Calculated properties

With HSE, we obtain for Ti2Ir3Ru3 [P-3m1] a ΔHf of -0.54 eV atom⁻¹.